First-principles data

When Ga-site Re (site 2 of 2) in CaGa4O7 (#15) (site fraction 1/8) is calculated with r2SCAN+D3(BJ), the net spin moment of the cell is 2 μB and the largest spin moment on one atom is 0.993 μB.

We ran PBEsol on Zn substituting for Ag (3-fold site) in Ag2BiO3 (Pnn2) (1 in 8) (remark: doubtful: the moment doesn't fit the electron count, so bands are partly filled on this k-mesh) and found that its net spin moment of the cell is 0.614 μB and its largest spin moment on one atom is 0.092 μB.

When Ta-site W in Ba3CoTa2O9 (#164) (site fraction 1/4) is calculated with PBEsol+U, the net spin moment of the cell is 5 μB and the largest spin moment on one atom is 2.537 μB.

When a neutral As monovacancy (site 1 of 4) in ordered Ga0.6Al0.4P0.2As0.8 (#1) (cell size N_atoms = 30) is calculated with r2SCAN+rVV10 (remark: doubtful: the moment doesn't fit the electron count, so bands are partly filled on this k-mesh), the net spin moment of the cell is 0.841 μB and the largest spin moment on one atom is 0.100 μB.

When Ta-site W in perovskite KTaO3 (site fraction 1/8) is calculated with LDA (remark: doubtful), the net spin moment of the cell is 0.006 μB and the largest spin moment on one atom is 0.001 μB.

We ran N12 on Co-site Ge in Cr2CoGaO6 (#146) (site fraction 1/4) and found that its net spin moment of the cell is 25 μB and its largest spin moment on one atom is 2.720 μB.

We ran HSE06 on a neutral B monovacancy in TaMnB4 (#191) (cell size N_atoms = 48) (remark: doubtful) and found that its net spin moment of the cell is 1.456 μB.

We ran r2SCAN on B-site Co in chalcopyrite CuBS2 (site fraction 1/10) and found that its net spin moment of the cell is 2 μB and its largest spin moment on one atom is 2.023 μB.

We ran r2SCAN+rVV10 on Mn substituting for Cu in Cu2ZnGeS3Te (Cm) (1 in 8) (remark: doubtful: the moment doesn't fit the electron count, so bands are partly filled on this k-mesh) and found that its net spin moment of the cell is 4.469 μB and its largest spin moment on one atom is 4.176 μB.

When O-site H (site 5 of 5) in BaTiO3 (#20) (site fraction 1/18) is calculated with HSE06 (remark: doubtful), the net spin moment of the cell is 0.500 μB and the largest spin moment on one atom is 0.316 μB.

We ran HSE06 on a neutral As monovacancy (site 2 of 2) in Ga6P3As2Sb (#6) (cell size N_atoms = 24) (remark: doubtful) and found that its net spin moment of the cell is 0.000 μB and its largest spin moment on one atom is 0.000 μB.

We ran HSE06 on Ca-site Pd (site 1 of 2) in Ca3V2O8 (#12) (site fraction 1/12) and found that its net spin moment of the cell is 2 μB and its largest spin moment on one atom is 1.444 μB.

When a neutral F interstitial defect in ordered Ga0.75Al0.25Sb (#115) (cell size N_atoms = 32) is calculated with PBEsol (remark: doubtful), the net spin moment of the cell is 0.332 μB and the largest spin moment on one atom is 0.078 μB.

When a neutral Se monovacancy (next to 2 Hf and 1 Zr) in ordered Hf0.5Zr0.5Se1.5Te0.5 (#12) (cell size N_atoms = 36) is calculated with PBEsol (remark: doubtful), the net spin moment of the cell is 0.000 μB.

We ran r2SCAN on Cu substituting for Zn in Mg2ZnS3 (Cc) (1 in 6) and found that its net spin moment of the cell is 1 μB and its largest spin moment on one atom is 0.470 μB.

We ran rVV10 on a neutral Ga monovacancy (site 3 of 8) in ordered GaTe0.125Se0.625S0.25 (#1) (cell size N_atoms = 32) (remark: doubtful) and found that its net spin moment of the cell is 0.306 μB and its largest spin moment on one atom is 0.040 μB.

When W-site vanadium in WN2 (#227) (25% V substitution) is calculated with r2SCAN+D3(BJ)-ATM (remark: doubtful), the net spin moment of the cell is 0.004 μB and the largest spin moment on one atom is 0.001 μB.

We ran BEEF-vdW on Ge substituting for Ni (next to 8 Fe and 4 Mn) in Mn3Fe6PdNi2 (P4mm) (1 in 8) (remark: doubtful) and found that its net spin moment of the cell is 108.9 μB.

When a neutral As monovacancy in zinc-blende AlAs (#216) (cell size N_atoms = 54) is calculated with HSEsol (remark: doubtful), the net spin moment of the cell is 1 μB.

When Mn substituting for Ru in LaYRu4 (F-43m) (1 in 16) is calculated with PBEsol (remark: doubtful), the net spin moment of the cell is 3.374 μB.

When P-site Ge in biphosphammite (H6PNO4) (site fraction 1/4) is calculated with rSCAN, the net spin moment of the cell is 1 μB.

When O-site Cl (site 2 of 2) in K3YB2O6 (#58) (site fraction 1/24) is calculated with PBEsol (remark: doubtful), the net spin moment of the cell is 0.250 μB and the largest spin moment on one atom is 0.007 μB.

We ran r2SCAN on a neutral Al monovacancy (site 1 of 2) in defect chalcopyrite HgAl2S4 (cell size N_atoms = 35) and found that its net spin moment of the cell is 3 μB and its largest spin moment on one atom is 0.467 μB.

When Zn-site Co (site 1 of 2) in Zn3Ta2O8 (#15) (site fraction 1/6) is calculated with PBEsol+SOC, the net spin moment of the cell is 2.996 μB, the largest spin moment on one atom is 2.497 μB and the largest orbital moment on one atom, in size is 0.181 μB.

When a neutral H interstitial defect in FeCr2O4 (#63) (cell size N_atoms = 42) is calculated with HSE06, the net spin moment of the cell is 1 μB and the largest spin moment on one atom is 3.530 μB.

When Ba-site Gd in cubic BaSnO3 (7.14% Gd substitution) is calculated with r2SCAN (remark: doubtful), the net spin moment of the cell is 7 μB and the largest spin moment on one atom is 6.967 μB.

We ran r2SCAN on Se-site Sb in MgAl2Se4 (#82) (site fraction 1/20) and found that its net spin moment of the cell is 1 μB and its largest spin moment on one atom is 0.354 μB.

When Ca-site Zr in fluorite CaF2 (site fraction 1/8) is calculated with r2SCAN+rVV10, the net spin moment of the cell is 2 μB and the largest spin moment on one atom is 1.110 μB.

We ran r2SCAN+D4 on Se-site In in SeO2 (#19) (site fraction 1/8) and found that its net spin moment of the cell is 1 μB and its largest spin moment on one atom is 0.210 μB.

When a neutral Cs monovacancy in Cs2BaI4 (#12) (cell size N_atoms = 28) is calculated with r2SCAN (remark: doubtful: the moment doesn't fit the electron count, so bands are partly filled on this k-mesh), the net spin moment of the cell is 0.502 μB and the largest spin moment on one atom is 0.142 μB.

We ran r2SCAN on Hg substituting for In in Li2AgInCl6 (R3) (1 in 4) and found that its net spin moment of the cell is 1 μB and its largest spin moment on one atom is 0.144 μB.

When Cd-site vanadium (next to 4 Te) in ordered Cd0.6Hg0.4Se0.4Te0.6 (#8) (site fraction 1/9) is calculated with PBEsol (remark: doubtful: the moment doesn't fit the electron count, so bands are partly filled on this k-mesh), the net spin moment of the cell is 2.75 μB and the largest spin moment on one atom is 2.262 μB.